Simulation summary

| compound | symmetry | system | theory | remark | electron effective mass [m_e] | experiment |
|---|---|---|---|---|---|---|
| Mg3As2 | Pn-3m | - | DFT-PBEsol | - | 0.08 | - |
| HCdOCl | P6₃mc, no. 186 | - | DFT-PBE | - | 0.32 | - |
| Al₄SbAs₃ | P3m1, no. 156 | - | PW91 | - | 0.14 | - |
| HfSi₂C₃ | P6₃mc, no. 186 | - | DFT-PBEsol | - | 0.66 | - |
| BiLaTe₂F₂ | P3m1, no. 156 | superlattice, 1/1 stacking | DFT-PBEsol | - | 0.25 | - |
| Nb₂LiNaO₆ | R3, no. 146 | - | DFT (LDA) | doubtful: the result may have an error that comes from the set-up or the analysis | 1.31 | - |
| ZnCdSeS | P3m1, no. 156 | - | DFT-PBEsol | - | 0.10 | - |
| NaSbSe₂ | Pmmn, no. 59 | - | revTPSS | doubtful: the gap is so narrow that the bands may be inverted | 0.06 | - |
| ZrPtGe | F-43m | - | mBJ | - | 1.19 | - |
| Hg₂CdZnS₄ | Pm, no. 6 | superlattice, 1/1 stacking | DFT-PBE | - | 0.07 | - |
| AlGaIn₂As₂P₂ | Pmm2, no. 25 | superlattice, 3/3 stacking | GLLB-SC | - | 0.11 | - |
| ZnMgSr₂F₈ | P4/mmm, no. 123 | superlattice, 1/1 stacking | PBEsol+D3(BJ) | - | 0.57 | - |
| SbAsFeGaO6 | R3 | 1 + 1 superlattice | DFT (LDA) | not the ground state | 1.45 | - |
| CuAu-ordered AlGaAs₂ | - | - | DFT-PBEsol | doubtful | 0.08 | - |
| Ti₂SrBaO₆ | Pmma, no. 51 | superlattice, 2/2 stacking | DFT-PBEsol | - | 0.56 | - |
| WSeS | P3̄m1, no. 164 | superlattice, 2/2 stacking | PBE+D3(BJ) | - | 0.50 | - |
| Mg₃AsP | P4̄2m, no. 111 | superlattice, 2/2 stacking | DFT-PBEsol | - | 0.30 | - |
| zinc-blende AlAs | F-43m | - | DFT-PBE | - | 0.32 | electron mass 0.71 m_e (low temperature) |
| B₂AsSb | R3m, no. 160 | - | DFT (LDA) | - | 0.30 | - |
| AlGaScBP₄ | P1, no. 1 | superlattice, 2/2 stacking | DFT-r2SCAN | - | 0.41 | - |
| ZnMgPI | Pc, no. 7 | superlattice, 2/2 stacking | DFT-PBEsol | - | 0.18 | - |
| orthorhombic SiS₂ | - | - | PBE+D3(BJ) | - | 0.91 | - |
| PbGeZn₂O₄ | P4mm, no. 99 | superlattice, 1/1 stacking | rev-vdW-DF2 | - | 0.74 | - |
| ceria (CeO₂) | - | - | DFT-PBE | doubtful | 3.22 | - |
| Cd3HgSe2Te2 | P3m1 | - | DFT-r2SCAN | doubtful: the gap is so narrow that the bands may be inverted | 0.05 | - |
| InScO₃ | P3̄m1, no. 164 | superlattice, 2/2 stacking | DFT-PBEsol | - | 0.45 | - |
| YLaBr₃Cl₃ | P6̄, no. 174 | superlattice, 1/1 stacking | DFT-PBEsol | - | 1.51 | - |
| Zn₂SeS | P3m1, no. 156 | superlattice, 4/4 stacking | DFT-PBEsol | - | 0.13 | - |
| NaLiTeSe | P3m1 | 2 + 2 superlattice | DFT-r2SCAN | - | 0.26 | - |
| HfZrGeSiO8 | P2 | 2 + 2 superlattice | DFT-PBEsol | doubtful | 2.38 | - |
| PbCdCs₂F₆ | R3̄m, no. 166 | superlattice, 2/2 stacking | DFT (LDA) | - | 0.51 | - |
| FeScBi₂O₆ | R3, no. 146 | superlattice, 1/1 stacking | DFT-r2SCAN | doubtful | 4.00 | - |